Calculated properties

[binary-encounter-Bethe (BEB) theory on G0W0 levels//ωB97X-D3(BJ)] gaseous GaMe2(AsH3), name: (arsine)dimethylgallium (remark: not checked against measurements): total electron-impact ionization cross section at 8 eV = 0.434 Å², total electron-impact ionization cross section at 10 eV = 0.968 Å², total electron-impact ionization cross section at 12 eV = 1.84 Å², total electron-impact ionization cross section at 15 eV = 3.77 Å², total electron-impact ionization cross section at 20 eV = 7.59 Å², total electron-impact ionization cross section at 30 eV = 12.5 Å²
[binary-encounter-Bethe (BEB) theory on G0W0 levels//ωB97X-D3(BJ)] gaseous Co(OMe), name: methoxocobalt (remark: not checked against measurements; a ground state's spin is unsure; spin-contaminated): total electron-impact ionization cross section at 8 eV = 0.0418 Å², total electron-impact ionization cross section at 10 eV = 0.327 Å², total electron-impact ionization cross section at 12 eV = 0.900 Å², total electron-impact ionization cross section at 15 eV = 1.86 Å², total electron-impact ionization cross section at 20 eV = 3.68 Å², total electron-impact ionization cross section at 30 eV = 6.23 Å²
[binary-encounter-Bethe (BEB) theory on G0W0 levels//ωB97X-D3(BJ)] gaseous Co(CO)(NO), name: carbonyl(nitrosyl)cobalt (remark: not checked against measurements; spin-contaminated): total electron-impact ionization cross section at 8 eV = 0.00972 Å², total electron-impact ionization cross section at 10 eV = 0.331 Å², total electron-impact ionization cross section at 12 eV = 0.868 Å², total electron-impact ionization cross section at 15 eV = 1.64 Å², total electron-impact ionization cross section at 20 eV = 3.34 Å², total electron-impact ionization cross section at 30 eV = 6.27 Å²
[binary-encounter-Bethe (BEB) theory on G0W0 levels//ωB97X-D3(BJ)] gaseous Cu(NEt2), name: (diethylamido)copper (remark: not checked against measurements): total electron-impact ionization cross section at 8 eV = 0.212 Å², total electron-impact ionization cross section at 10 eV = 0.685 Å², total electron-impact ionization cross section at 12 eV = 1.44 Å², total electron-impact ionization cross section at 15 eV = 3.45 Å², total electron-impact ionization cross section at 20 eV = 7.41 Å², total electron-impact ionization cross section at 30 eV = 13.1 Å²
[binary-encounter-Bethe (BEB) theory on G0W0 levels//ωB97X-D3(BJ)] gaseous InMe2(iPr-amd), name: (N,N'-diisopropylacetamidinato)dimethylindium (remark: not checked against measurements): total electron-impact ionization cross section at 8 eV = 0.0594 Å², total electron-impact ionization cross section at 10 eV = 0.738 Å², total electron-impact ionization cross section at 12 eV = 1.98 Å², total electron-impact ionization cross section at 15 eV = 5.87 Å², total electron-impact ionization cross section at 20 eV = 14.4 Å², total electron-impact ionization cross section at 30 eV = 26.8 Å²
[binary-encounter-Bethe (BEB) theory on Hartree-Fock orbitals with an ωB97M-V threshold] gaseous Cu(dmae)2, name: bis(2-dimethylaminoethoxo)copper (remark: not checked against measurements; its ionization threshold is unsure): total electron-impact ionization cross section at 8 eV = 0.0528 Å², total electron-impact ionization cross section at 10 eV = 0.214 Å², total electron-impact ionization cross section at 12 eV = 0.969 Å², total electron-impact ionization cross section at 15 eV = 2.95 Å², total electron-impact ionization cross section at 20 eV = 8.51 Å², total electron-impact ionization cross section at 30 eV = 17.6 Å²
[binary-encounter-Bethe (BEB) theory on G0W0 levels//ωB97X-D3(BJ)] gaseous ScI, name: scandium monoiodide (remark: not checked against measurements; a ground state's spin is unsure): total electron-impact ionization cross section at 8 eV = 0.453 Å², total electron-impact ionization cross section at 10 eV = 1.45 Å², total electron-impact ionization cross section at 12 eV = 3.30 Å², total electron-impact ionization cross section at 15 eV = 5.62 Å², total electron-impact ionization cross section at 20 eV = 8.12 Å², total electron-impact ionization cross section at 30 eV = 10.5 Å²
[binary-encounter-Bethe (BEB) theory on G0W0 levels//ωB97X-D3(BJ)] gaseous Ru(acac)2(CO), name: bis(acetylacetonato)(carbonyl)ruthenium (remark: not checked against measurements): total electron-impact ionization cross section at 8 eV = 0.0821 Å², total electron-impact ionization cross section at 10 eV = 1.12 Å², total electron-impact ionization cross section at 12 eV = 2.87 Å², total electron-impact ionization cross section at 15 eV = 6.45 Å², total electron-impact ionization cross section at 20 eV = 15.1 Å², total electron-impact ionization cross section at 30 eV = 27.9 Å²
[binary-encounter-Bethe (BEB) theory on G0W0 levels//ωB97X-D3(BJ)] gaseous Nb(NMe2)4, name: tetrakis(dimethylamido)niobium (remark: not checked against measurements): total electron-impact ionization cross section at 8 eV = 0.503 Å², total electron-impact ionization cross section at 10 eV = 2.16 Å², total electron-impact ionization cross section at 12 eV = 4.17 Å², total electron-impact ionization cross section at 15 eV = 8.38 Å², total electron-impact ionization cross section at 20 eV = 17.7 Å², total electron-impact ionization cross section at 30 eV = 30.5 Å²
[binary-encounter-Bethe (BEB) theory on G0W0 levels//ωB97X-D3(BJ)] gaseous MoCp2(NH2)2, name: diamidobis(cyclopentadienyl)molybdenum (remark: not checked against measurements): total electron-impact ionization cross section at 8 eV = 0.800 Å², total electron-impact ionization cross section at 10 eV = 2.50 Å², total electron-impact ionization cross section at 12 eV = 5.02 Å², total electron-impact ionization cross section at 15 eV = 9.56 Å², total electron-impact ionization cross section at 20 eV = 17.6 Å², total electron-impact ionization cross section at 30 eV = 28.6 Å²
[binary-encounter-Bethe (BEB) theory on G0W0 levels//ωB97X-D3(BJ)] gaseous TiF(NH2), name: amidofluorotitanium (remark: not checked against measurements): total electron-impact ionization cross section at 8 eV = 0.0930 Å², total electron-impact ionization cross section at 10 eV = 0.399 Å², total electron-impact ionization cross section at 12 eV = 0.914 Å², total electron-impact ionization cross section at 15 eV = 1.78 Å², total electron-impact ionization cross section at 20 eV = 3.48 Å², total electron-impact ionization cross section at 30 eV = 5.72 Å²
[binary-encounter-Bethe (BEB) theory on G0W0 levels//ωB97X-D3(BJ)] gaseous InEt(hmds), name: (bis(trimethylsilyl)amido)(ethyl)indium (remark: not checked against measurements): total electron-impact ionization cross section at 8 eV = 0.172 Å², total electron-impact ionization cross section at 10 eV = 0.854 Å², total electron-impact ionization cross section at 12 eV = 2.37 Å², total electron-impact ionization cross section at 15 eV = 6.68 Å², total electron-impact ionization cross section at 20 eV = 16.0 Å², total electron-impact ionization cross section at 30 eV = 28.7 Å²
[binary-encounter-Bethe (BEB) theory on G0W0 levels//ωB97X-D3(BJ)] gaseous In(C5Me5)Me2, name: dimethyl(pentamethylcyclopentadienyl)indium (remark: not checked against measurements): total electron-impact ionization cross section at 8 eV = 0.405 Å², total electron-impact ionization cross section at 10 eV = 1.62 Å², total electron-impact ionization cross section at 12 eV = 3.21 Å², total electron-impact ionization cross section at 15 eV = 7.27 Å², total electron-impact ionization cross section at 20 eV = 16.1 Å², total electron-impact ionization cross section at 30 eV = 28.3 Å²
[binary-encounter-Bethe (BEB) theory on G0W0 levels//ωB97X-D3(BJ)] gaseous ZrCpH, name: (cyclopentadienyl)hydridozirconium (remark: not checked against measurements): total electron-impact ionization cross section at 8 eV = 0.676 Å², total electron-impact ionization cross section at 10 eV = 1.80 Å², total electron-impact ionization cross section at 12 eV = 3.50 Å², total electron-impact ionization cross section at 15 eV = 5.94 Å², total electron-impact ionization cross section at 20 eV = 9.81 Å², total electron-impact ionization cross section at 30 eV = 14.8 Å²
[binary-encounter-Bethe (BEB) theory on G0W0 levels//ωB97X-D3(BJ)] gaseous GaMe2(iPr-amd), name: (N,N'-diisopropylacetamidinato)dimethylgallium (remark: not checked against measurements): total electron-impact ionization cross section at 8 eV = 0.0286 Å², total electron-impact ionization cross section at 10 eV = 0.566 Å², total electron-impact ionization cross section at 12 eV = 1.64 Å², total electron-impact ionization cross section at 15 eV = 5.25 Å², total electron-impact ionization cross section at 20 eV = 13.5 Å², total electron-impact ionization cross section at 30 eV = 25.4 Å²
[binary-encounter-Bethe (BEB) theory on Hartree-Fock orbitals with an ωB97M-V threshold] gaseous Ti(NMe2)3(O2CH), name: tris(dimethylamido)(formato)titanium (remark: not checked against measurements): total electron-impact ionization cross section at 8 eV = 0.0392 Å², total electron-impact ionization cross section at 10 eV = 0.562 Å², total electron-impact ionization cross section at 12 eV = 1.44 Å², total electron-impact ionization cross section at 15 eV = 3.61 Å², total electron-impact ionization cross section at 20 eV = 9.55 Å², total electron-impact ionization cross section at 30 eV = 19.3 Å²
[binary-encounter-Bethe (BEB) theory on G0W0 levels//ωB97X-D3(BJ)] gaseous ZnMe(NiPr2), name: (diisopropylamido)(methyl)zinc (remark: not checked against measurements): total electron-impact ionization cross section at 8 eV = 0.0837 Å², total electron-impact ionization cross section at 10 eV = 0.488 Å², total electron-impact ionization cross section at 12 eV = 1.20 Å², total electron-impact ionization cross section at 15 eV = 3.76 Å², total electron-impact ionization cross section at 20 eV = 9.36 Å², total electron-impact ionization cross section at 30 eV = 17.6 Å²
[binary-encounter-Bethe (BEB) theory on G0W0 levels//ωB97X-D3(BJ)] gaseous Zr(MeCp), name: (methylcyclopentadienyl)zirconium (remark: not checked against measurements; a ground state's spin is unsure): total electron-impact ionization cross section at 8 eV = 2.29 Å², total electron-impact ionization cross section at 10 eV = 4.25 Å², total electron-impact ionization cross section at 12 eV = 6.10 Å², total electron-impact ionization cross section at 15 eV = 9.00 Å², total electron-impact ionization cross section at 20 eV = 13.6 Å², total electron-impact ionization cross section at 30 eV = 19.3 Å²
[binary-encounter-Bethe (BEB) theory on G0W0 levels//ωB97X-D3(BJ)] gaseous Si(SiCl3), name: (trichlorosilyl)silicon (remark: not checked against measurements): total electron-impact ionization cross section at 8 eV = 0.00940 Å², total electron-impact ionization cross section at 10 eV = 0.482 Å², total electron-impact ionization cross section at 12 eV = 1.25 Å², total electron-impact ionization cross section at 15 eV = 3.60 Å², total electron-impact ionization cross section at 20 eV = 7.94 Å², total electron-impact ionization cross section at 30 eV = 13.3 Å²
[binary-encounter-Bethe (BEB) theory on G0W0 levels//ωB97X-D3(BJ)] gaseous Ge(NH2)3, name: triamidogermanium (remark: not checked against measurements): total electron-impact ionization cross section at 8 eV = 0.0706 Å², total electron-impact ionization cross section at 10 eV = 0.377 Å², total electron-impact ionization cross section at 12 eV = 1.18 Å², total electron-impact ionization cross section at 15 eV = 2.63 Å², total electron-impact ionization cross section at 20 eV = 5.26 Å², total electron-impact ionization cross section at 30 eV = 8.93 Å²
[binary-encounter-Bethe (BEB) theory on G0W0 levels//ωB97X-D3(BJ)] gaseous AlH(iBu), name: hydrido(isobutyl)aluminium (remark: not checked against measurements): total electron-impact ionization cross section at 8 eV = 0.119 Å², total electron-impact ionization cross section at 10 eV = 0.564 Å², total electron-impact ionization cross section at 12 eV = 1.25 Å², total electron-impact ionization cross section at 15 eV = 3.21 Å², total electron-impact ionization cross section at 20 eV = 7.09 Å², total electron-impact ionization cross section at 30 eV = 12.2 Å²
[binary-encounter-Bethe (BEB) theory on G0W0 levels//ωB97X-D3(BJ)] gaseous HfF2(NMe2), name: (dimethylamido)difluorohafnium (remark: not checked against measurements): total electron-impact ionization cross section at 8 eV = 0.181 Å², total electron-impact ionization cross section at 10 eV = 0.660 Å², total electron-impact ionization cross section at 12 eV = 1.26 Å², total electron-impact ionization cross section at 15 eV = 2.37 Å², total electron-impact ionization cross section at 20 eV = 5.43 Å², total electron-impact ionization cross section at 30 eV = 9.94 Å²
[binary-encounter-Bethe (BEB) theory on G0W0 levels//ωB97X-D3(BJ)] gaseous Hf(NEt2)2, name: bis(diethylamido)hafnium (remark: not checked against measurements): total electron-impact ionization cross section at 8 eV = 1.39 Å², total electron-impact ionization cross section at 10 eV = 3.09 Å², total electron-impact ionization cross section at 12 eV = 4.82 Å², total electron-impact ionization cross section at 15 eV = 8.63 Å², total electron-impact ionization cross section at 20 eV = 16.3 Å², total electron-impact ionization cross section at 30 eV = 26.7 Å²
[binary-encounter-Bethe (BEB) theory on G0W0 levels//ωB97X-D3(BJ)] gaseous RhCp2, name: bis(cyclopentadienyl)rhodium (remark: not checked against measurements): total electron-impact ionization cross section at 8 eV = 0.617 Å², total electron-impact ionization cross section at 10 eV = 2.19 Å², total electron-impact ionization cross section at 12 eV = 4.31 Å², total electron-impact ionization cross section at 15 eV = 8.19 Å², total electron-impact ionization cross section at 20 eV = 14.9 Å², total electron-impact ionization cross section at 30 eV = 24.4 Å²